PET-OMat-S (machine-learned potential) predicts that KNa3Cu2As2 [Pm, No. 6] has a ΔH_f of -0.3 eV atom⁻¹.